Simulation summary

formula, symmetry, theory, occupied Cl 3p band center relative to the valence band maximum [eV]
cubic Fr2AgSbCl6, Fm-3m, r2SCAN+rVV10, -3.27